Q: What does DFT-LDA give for the (110) surface of rock-salt ZrN (Fm-3m) (8.1 Å film)?
A: The work function is 2.7 eV.
Experiment gives ZrN (Fm-3m) a work function of 3.9 eV.

Task: estimate the DFT (PBEsol) result for the NbTi5N6 (100) surface (C2/m) (4.5 Å film).
Answer: work function 3.3 eV